Simulation summary

- O2 on Ru(0001), bare: BEEF-vdW (VASP, free layers: 3, k points: 12, layers: 6) E_act (O2 diss.) 0.00 eV, energy change on dissociative chemisorption of O2 -5.17 eV, work function of the surface without the incoming O2 5.18 eV
- O2/Pt(111) (strain ε = +3%, θ_O = 3/4 ML): BEEF-vdW (Quantum ESPRESSO, free layers: 2, k points: 12, layers: 4) E_act (O2 diss.) 1.41 eV, energy change on dissociative chemisorption of O2 0.69 eV, work function of the surface without the incoming O2 6.68 eV
- O2 on pristine Rh(111): r2SCAN (our DFT code, free layers: 2, k points: 12, layers: 4) E_act (O2 diss.) 0.00 eV, energy change on dissociative chemisorption of O2 -4.18 eV
- O2 on O-precovered Mo(110) (θ_O = 3/8 ML, O adjacent to the pair): the mean of r2SCAN and BEEF-vdW E_act (O2 diss.) 0.00 eV, energy change on dissociative chemisorption of O2 -7.21 eV, work function of the surface without the incoming O2 5.01 eV